First-principles data

formula	space group	case	functional	static dielectric constant	observed
SrHOCl	#186	-	PBEsol	6.9	-
SrIn2Se4	I422	-	PBEsol	13.8	-
Ga3GeCN3	#6	1.5 GPa	r2SCAN+D3(BJ)-ATM	10.1	-
Cs3F2Cl	#164	-	r2SCAN	7.5	-
rhombohedral BiAlO3	R3c	+6.75% shear strain between [1-100] and [11-20]	PBEsol	53.8	unstrained BiAlO3 (rhombohedral, R3c): static permittivity = 94.2 (ceramic, 298 K)
SrCaHgF6	Imm2	-	PBEsol	9.3	-
Y2ScCu3O6	#12	-	r2SCAN	11.2	-
Li2CdCl2Br2	#65	-	r2SCAN+D4	20.2	-